Computed values

C2H5-covered Al-terminated Ni2Al3(10-11), 1.21 nm² cell
functional: rev-vdW-DF2
φ (coverage 0.8 nm⁻²): 3.88 eV
mean Bader charge per adsorbate at 0.8 per nm²: -0.75 e
φ (coverage 2.5 nm⁻²): 4.03 eV
mean Bader charge per adsorbate at 2.5 per nm²: -0.74 e
φ (coverage 3.3 nm⁻²): 4.05 eV
mean Bader charge per adsorbate at 3.3 per nm²: -0.74 e